First-principles data

Compound, Case, Functional, Remark, Lower limit of log10 of the uptake rate on Mo(110) over that on fluorinated SiO2 (250 °C), Lower limit of log10 of the uptake rate on Mo(110) over that on fluorinated SiO2 (400 °C), Lower limit of log10 of the uptake rate on Mo(110) over that on fluorinated SiO2 (550 °C), Upper limit of log10 of the uptake rate on Mo(110) over that on fluorinated SiO2 (250 °C), Upper limit of log10 of the uptake rate on Mo(110) over that on fluorinated SiO2 (400 °C), Upper limit of log10 of the uptake rate on Mo(110) over that on fluorinated SiO2 (550 °C)
bare Mo(110) versus amorphous SiO2 with 4.1 F per nm², "initial uptake of MoCl5 with no inhibitor, precursor at 10 Pa", transition-state theory on rev-vdW-DF2//r2SCAN+rVV10 (no better than guessing on published processes), "this method missed its lab check on sticking probabilities; first steps on ideal surfaces, not a film's selectivity; one patch of a glass that a learned potential made; the limits are for a further step that takes 1 s or no time; the slab has a lower form; this approach missed its lab check on selectivity; uptake on Mo(110) may be too high", 11.5, 10.1, 9.1, 15.2, 15.8, 16.2